crystal, space group, case, method, remark, electron affinity (EA) [eV]
IrMnCl6, C2, "2D sheet, number of layers: 2", r2SCAN+rVV10, -, 6.53
AlIn2ScN4, I-4, "(1 0 0)-oriented surface, 9.6 Å thin film", DFT (PBEsol), -, 5.08
Zn2MgSe2Te, Imm2, "(1 0 0)-oriented surface, 6.2 Å thin film", HISS, -, 3.13
Y2Ge3N4O3, -, "(100)-oriented film, thickness ≈ 8 Å, indices referred to the ordered cell, Sb substituted for the outermost N", MS-B86bl, -, 3.74
Na3H2I, Immm, "(1 0 0)-oriented surface, 8.6 Å thin film", r2SCAN meta-GGA, -, 0.83
MoWS2Se2, C2/m, "2D sheet, number of layers: 2", HSE06+D3, -, 4.17
SnPb4Te5, I4/mmm, "(1 0 0)-oriented surface, 4.5 Å thin film", r2SCAN meta-GGA, -, 3.56
Ge2SeTe, -, sheet, rMS-RPBEl, -, 3.38
ThCr2Si2-type BaRu2As2, I4/mmm, "(101) surface, 3.9 Å film", r2SCAN meta-GGA, -, 4.09
SrHN, Pnma, "(010) surface, 9.7 Å film", SG4, -, 1.51
ZnBeS2, Pmn21, "(1 1 0)-oriented surface, 9.7 Å thin film", TASK, -, 2.53
AlRbSbH, R3m, "(11-20)-oriented surface, 17.5 Å thin film", HSE06 hybrid DFT, -, 2.15
PdAs2O6, P-31m, "(11-20)-oriented surface, 4.9 Å thin film", DFT (PBEsol), -, 5.72
monoclinic wolframite-type CuWO4, P2/c, "(010) surface, 11.0 Å film", HSE06 hybrid DFT, not the ground state, 6.33
SnRaLi2Se4, I-42m, "(1 0 0)-oriented surface, 7.1 Å thin film", TASK, -, 3.18
PtTiSr2O6, I4/m, "(1 0 0)-oriented surface, 11.0 Å thin film", HISS, -, 4.26